Calculated properties

Al3Ni (space group Pnma), 0.2 at.% excess Al; r2SCAN + dilute-defect thermodynamics (remark: this method missed its lab check on diffusion in compounds); effective activation energy at 300 °C of diffusion by the Al vacancy, formation plus migration (along a) 2.52 eV; effective activation energy at 300 °C of diffusion by the Al interstitial, formation plus migration (along a) 2.42 eV; effective activation energy at 300 °C of diffusion by the Ni interstitial, formation plus migration (along a) 3.69 eV
AlCu3 (space group Pmmn), 0.2 at.% excess Al, with the a axis shorter than b; r2SCAN + dilute-defect thermodynamics (remark: this method missed its lab check on diffusion in compounds); effective activation energy at 300 °C of diffusion by the Al vacancy, formation plus migration (along c) 6.02 eV; effective activation energy at 300 °C of diffusion by the Cu vacancy, formation plus migration (along c) 1.86 eV; effective activation energy at 300 °C of diffusion by the Cu interstitial, formation plus migration (along c) 3.52 eV
zirconium trialuminide (space group Pm-3m), 0.2 at.% excess Zr; RPBE + dilute-defect thermodynamics (remark: the same calculation in r2SCAN missed its lab check on diffusion in compounds); effective activation energy at 300 °C of diffusion by the Al vacancy, formation plus migration 1.23 eV; effective activation energy at 300 °C of diffusion by the Zr vacancy, formation plus migration 4.33 eV; effective activation energy at 300 °C of diffusion by the Al antisite-vacancy pair, formation plus migration 6.59 eV; effective activation energy at 300 °C of diffusion by the Zr antisite-vacancy pair, formation plus migration 1.32 eV; effective activation energy at 300 °C of diffusion by the Al interstitial, formation plus migration 3.49 eV; effective activation energy at 300 °C of diffusion by the Zr interstitial, formation plus migration 4.42 eV
tantalum trialuminide (space group I4/mmm), 0.2 at.% excess Ta, D022 structure; RPBE + dilute-defect thermodynamics (remark: the same calculation in r2SCAN missed its lab check on diffusion in compounds); effective activation energy at 300 °C of diffusion by the Al vacancy, formation plus migration (along c) 2.27 eV; effective activation energy at 300 °C of diffusion by the Al antisite-vacancy pair, formation plus migration (along c) 10.29 eV; effective activation energy at 300 °C of diffusion by the Ta antisite-vacancy pair, formation plus migration (along c) 2.50 eV; effective activation energy at 300 °C of diffusion by the Al interstitial, formation plus migration (along c) 5.80 eV; effective activation energy at 300 °C of diffusion by the Ta interstitial, formation plus migration (along c) 6.24 eV
HfAl (space group Cmcm), 0.2 at.% excess Al; PBEsol + dilute-defect thermodynamics (remark: the same calculation in r2SCAN missed its lab check on diffusion in compounds; a lower path may exist); effective activation energy at 300 °C of diffusion by the Al vacancy, formation plus migration (along b) 8.03 eV; effective activation energy at 300 °C of diffusion by the Hf vacancy, formation plus migration (along b) 4.26 eV; effective activation energy at 300 °C of diffusion by the Al antisite-vacancy pair, formation plus migration (along b) 4.04 eV; effective activation energy at 300 °C of diffusion by the Hf antisite-vacancy pair, formation plus migration (along b) 7.03 eV; effective activation energy at 300 °C of diffusion by the divacancy, formation plus migration (along b) 6.80 eV; effective activation energy at 300 °C of diffusion by the Hf interstitial, formation plus migration (along b) 6.04 eV
CaAl4 (space group I4/mmm), 0.2 at.% excess Al; PBEsol + dilute-defect thermodynamics (remark: the same calculation in r2SCAN missed its lab check on diffusion in compounds); effective activation energy at 300 °C of diffusion by the Al vacancy, formation plus migration (along c) 0.74 eV; effective activation energy at 300 °C of diffusion by the Ca antisite-vacancy pair, formation plus migration (along c) 4.94 eV; effective activation energy at 300 °C of diffusion by the Al interstitial, formation plus migration (along c) 2.18 eV
Al3Y (space group P63/mmc), 0.2 at.% excess Al; r2SCAN + dilute-defect thermodynamics (remark: this method missed its lab check on diffusion in compounds); effective activation energy at 300 °C of diffusion by the Al vacancy, formation plus migration (along c) 2.94 eV; effective activation energy at 300 °C of diffusion by the Al antisite-vacancy pair, formation plus migration (along c) 3.55 eV; effective activation energy at 300 °C of diffusion by the Y antisite-vacancy pair, formation plus migration (along c) 7.17 eV; effective activation energy at 300 °C of diffusion by the Al interstitial, formation plus migration (along c) 3.26 eV
titanium trialuminide (space group I4/mmm), 0.2 at.% excess Ti, D022 structure; PBEsol + dilute-defect thermodynamics (remark: the same calculation in r2SCAN missed its lab check on diffusion in compounds); effective activation energy at 300 °C of diffusion by the Al vacancy, formation plus migration (in the basal plane) 2.80 eV; effective activation energy at 300 °C of diffusion by the Ti vacancy, formation plus migration (in the basal plane) 5.15 eV; effective activation energy at 300 °C of diffusion by the Al antisite-vacancy pair, formation plus migration (in the basal plane) 7.95 eV; effective activation energy at 300 °C of diffusion by the Ti antisite-vacancy pair, formation plus migration (in the basal plane) 3.06 eV; effective activation energy at 300 °C of diffusion by the divacancy, formation plus migration (in the basal plane) 5.45 eV; effective activation energy at 300 °C of diffusion by the Al interstitial, formation plus migration (in the basal plane) 3.69 eV
ScAl2 (space group Fd-3m), 0.2 at.% excess Sc; PBEsol + dilute-defect thermodynamics (remark: the same calculation in r2SCAN missed its lab check on diffusion in compounds); effective activation energy at 300 °C of diffusion by the Al vacancy, formation plus migration 1.51 eV; effective activation energy at 300 °C of diffusion by the Sc vacancy, formation plus migration 3.96 eV; effective activation energy at 300 °C of diffusion by the Al antisite-vacancy pair, formation plus migration 7.03 eV; effective activation energy at 300 °C of diffusion by the Sc antisite-vacancy pair, formation plus migration 1.54 eV; effective activation energy at 300 °C of diffusion by the divacancy, formation plus migration 4.70 eV
AlCu (space group C2/m), 0.2 at.% excess Cu, cell with β = 125°; RPBE + dilute-defect thermodynamics (remark: the same calculation in r2SCAN missed its lab check on diffusion in compounds); effective activation energy at 300 °C of diffusion by the Al vacancy, formation plus migration (along c) 1.46 eV; effective activation energy at 300 °C of diffusion by the Cu vacancy, formation plus migration (along c) 1.65 eV; effective activation energy at 300 °C of diffusion by the Al interstitial, formation plus migration (along c) 2.00 eV; effective activation energy at 300 °C of diffusion by the Cu interstitial, formation plus migration (along c) 1.62 eV
Al3Ni5 (space group Cmmm), 0.2 at.% excess Ni, with the a axis shorter than b; r2SCAN + dilute-defect thermodynamics (remark: this method missed its lab check on diffusion in compounds; a lower path may exist); effective activation energy at 300 °C of diffusion by the Al vacancy, formation plus migration (along a) 3.75 eV; effective activation energy at 300 °C of diffusion by the Al antisite-vacancy pair, formation plus migration (along a) 4.39 eV; effective activation energy at 300 °C of diffusion by the divacancy, formation plus migration (along a) 3.97 eV; effective activation energy at 300 °C of diffusion by the Al interstitial, formation plus migration (along a) 5.42 eV
niobium trialuminide (space group I4/mmm), 0.2 at.% excess Al, D022 structure; RPBE + dilute-defect thermodynamics (remark: the same calculation in r2SCAN missed its lab check on diffusion in compounds); effective activation energy at 300 °C of diffusion by the Al vacancy, formation plus migration (along c) 3.46 eV; effective activation energy at 300 °C of diffusion by the Al antisite-vacancy pair, formation plus migration (along c) 5.60 eV; effective activation energy at 300 °C of diffusion by the Nb antisite-vacancy pair, formation plus migration (along c) 7.28 eV; effective activation energy at 300 °C of diffusion by the Al interstitial, formation plus migration (along c) 4.63 eV
Pd2Al3 (space group P-3m1), 0.2 at.% excess Al; r2SCAN + dilute-defect thermodynamics (remark: this method missed its lab check on diffusion in compounds); effective activation energy at 300 °C of diffusion by the Al vacancy, formation plus migration (in the basal plane) 3.35 eV; effective activation energy at 300 °C of diffusion by the Pd vacancy, formation plus migration (in the basal plane) 2.83 eV; effective activation energy at 300 °C of diffusion by the Al interstitial, formation plus migration (in the basal plane) 1.43 eV; effective activation energy at 300 °C of diffusion by the Pd interstitial, formation plus migration (in the basal plane) 3.15 eV
MoAl5 (space group R-3c), 0.2 at.% excess Al; r2SCAN + dilute-defect thermodynamics (remark: this method missed its lab check on diffusion in compounds); effective activation energy at 300 °C of diffusion by the Al vacancy, formation plus migration (along c) 1.84 eV; effective activation energy at 300 °C of diffusion by the Mo antisite-vacancy pair, formation plus migration (along c) 6.56 eV
TiAl2 (space group Cmmm), 0.2 at.% excess Al, with the a axis shorter than b; r2SCAN + dilute-defect thermodynamics (remark: this method missed its lab check on diffusion in compounds); effective activation energy at 300 °C of diffusion by the Al vacancy, formation plus migration (along b) 3.90 eV; effective activation energy at 300 °C of diffusion by the Al interstitial, formation plus migration (along b) 5.40 eV